## gaseous Sn(hmds)2, name: bis(bis(trimethylsilyl)amido)tin
G0W0@ωB97X-D3(BJ)//ωB97X-D3(BJ) results
remark: not checked against measurements
electron binding energy of occupied level 2, numbered downward from the highest with degenerate levels taken together: 8.8 eV
electron binding energy of occupied level 3, numbered downward from the highest with degenerate levels taken together: 9.2 eV
electron binding energy of occupied level 4, numbered downward from the highest with degenerate levels taken together: 10.1 eV
electron binding energy of occupied level 5, numbered downward from the highest with degenerate levels taken together: 10.5 eV
electron binding energy of occupied level 6, numbered downward from the highest with degenerate levels taken together: 10.7 eV
electron binding energy of occupied level 7, numbered downward from the highest with degenerate levels taken together: 10.9 eV

## gaseous Ga(CF3), name: (trifluoromethyl)gallium
G0W0@ωB97X-D3(BJ)//ωB97X-D3(BJ) results
remark: not checked against measurements
electron binding energy of occupied level 2, numbered downward from the highest with degenerate levels taken together: 13.4 eV
electron binding energy of occupied level 3, numbered downward from the highest with degenerate levels taken together: 14.5 eV
electron binding energy of occupied level 4, numbered downward from the highest with degenerate levels taken together: 15.1 eV
electron binding energy of occupied level 5, numbered downward from the highest with degenerate levels taken together: 16.1 eV
electron binding energy of occupied level 6, numbered downward from the highest with degenerate levels taken together: 18.5 eV
electron binding energy of occupied level 7, numbered downward from the highest with degenerate levels taken together: 19.1 eV